## O-terminated TiN(111) with 1 ML O on the sites of the next N layer and H on 1/3 of the O atoms, dicarbonyl(methylcyclopentadienyl)(nitrosyl)molybdenum adsorbed, A = 0.93 nm², P = 10 Pa
transition-state theory on optB88-vdW//r2SCAN+rVV10 results
remark: not checked against measurements
log10 of the fractional coverage of physisorbed or chemisorbed intact molecules in equilibrium with the gas at 250 °C, not counting reactions: -5.1

## amorphous SiO2 surface with a Si-CH3 density of 4.1 nm⁻², methoxo(methyl)bis(methylcyclopentadienyl)hafnium adsorbed, A = 1.45 nm², P = 10 Pa
transition-state theory on rev-vdW-DF2//r2SCAN+rVV10 results
remark: not checked against measurements; one patch of a glass that a learned potential made; the slab may have a lower form
log10 of the fractional coverage of physisorbed or chemisorbed intact molecules in equilibrium with the gas at 250 °C, not counting reactions: -9.0